Crystal & System & Method & Remark & Result \\
\hline
c-In$_{2}$O$_{3}$ & Sn$_{In}$-V$_{O}$ associate, In site, CN = 6 (O), d$_{avg}$ = 2.19 Å, M = 0 μB (q = +3), 1 μB (q = +2) & HSE06 & one charge is never the lowest (negative U); the pair isn't bound at some charges; the host also self-traps holes; such values missed their lab check & PL band width W(0 K) for hole capture by the +2 state 0.40 eV \\
CH$_{3}$CH$_{2}$OH* → CH$_{2}$CH$_{2}$OH* + H* on Ru(0001) precovered with 2.9 tmm nm⁻² & 1.02 nm² cell, tmm: trimethylenemethane & harmonic transition-state theory on rev-vdW-DF2 & this method missed its lab check on clean surfaces' barriers & log10 of the forward rate coefficient in s⁻¹ at 200 °C -2.4; log10 of the forward rate coefficient in s⁻¹ at 300 °C -0.2; log10 of the forward rate coefficient in s⁻¹ at 400 °C 1.4; log10 of the reverse reaction rate per site in s⁻¹ at unit coverages and 300 °C 5.2; log10(s$_{r}$) at 300 °C, with s$_{r}$ the reactive sticking coefficient without blocking by the layer -13.2 \\